Calculated properties

dried a-SiO$_2$ slab with a free OH coverage of 1.4 nm⁻² and strained Si exposed at the surface, C atom (in C4H10N; bonded to 2 H, N and C; one of 2 alike) of reacted SiH2(NEt2)2 (split into C4H12NSi (on O) and C4H10N (on Si)), coverage 0.69 per nm²
functional: r2SCAN+rVV10
remark: one small patch, and a learned potential made the glass; the surface is metastable, as it has a lower form; other products may be lower
length of the C–H bond: 1.09 Å
length of the C–N bond: 1.47 Å
d(C–C): 1.52 Å
height above the topmost non-hydrogen atom of the adsorbate-free surface: 1.0 Å